Simulation summary

When the reaction O-H* + AlMe3 → O-AlMe2* + CH4 (AlMe3 = trimethylaluminium) at a full inhibitor layer of acetic acid (bound by AcOH + OH* → C2H3O2* + H2O; 3.4 per nm²), less one molecule per cell, on amorphous SiO2 surface bearing 4.1 OH groups per nm² (lateral cell area: 1.45 nm²) is calculated with r2SCAN+rVV10 (remark: one patch of a glass that a learned potential made; the slab has a lower form), the dTS(H–C), reacting atoms is 1.58 Å, the dTS(Al–O), reacting atoms is 1.92 Å, the dTS(O–H), reacting atoms is 1.12 Å and the dTS(Al–C), reacting atoms is 2.09 Å. We ran r2SCAN+rVV10 on the reaction N-H* + Ru(dmpd)2 → N-Ru(dmpd)* + Hdmpd (Ru(dmpd)2 = bis(2,4-dimethylpentadienyl)ruthenium) at a full inhibitor layer of acetic acid (bound by AcOH + NH2* → C2H3O2* + NH3; 4.3 per nm²), less one molecule per cell, on non-crystalline Si3N4 with 4.3 surface NH2 and 4.3 surface NH per square nanometer (lateral cell area: 1.16 nm²) (remark: a spectator ligand has slipped on or left its metal; one patch of a glass that a learned potential made; the slab has a lower form) and found that its dTS(H–C), reacting atoms is 1.41 Å, its dTS(Ru–N), reacting atoms is 2.39 Å, its dTS(N–H), reacting atoms is 1.46 Å, its reacting ruthenium–carbon distance at the transition state, shortest of 5 is 2.16 Å and its largest of 5 reacting Ru–C interatomic distances at the saddle point is 2.29 Å. We ran r2SCAN+rVV10 on the reaction O-H* + Ru(EtCp)2 → O-Ru(EtCp)* + EtCpH (Ru(EtCp)2 = bis(ethylcyclopentadienyl)ruthenium) at a full inhibitor layer of acetic acid (bound by AcOH + OH* → C2H3O2* + H2O; 6.7 per nm²), less one molecule per cell, on amorphous HfO2 surface bearing 6.7 OH groups per nm² (lateral cell area: 1.19 nm²) (remark: a surface atom is drawn up, over an unknown barrier; an unconfirmed saddle; one patch of a glass that a learned potential made) and found that its dTS(H–C), reacting atoms is 1.30 Å, its dTS(Ru–O), reacting atoms is 2.14 Å, its dTS(O–H), reacting atoms is 1.30 Å, its reacting ruthenium–carbon distance at the transition state, shortest of 5 is 2.17 Å and its largest of 5 reacting Ru–C interatomic distances at the saddle point is 2.99 Å.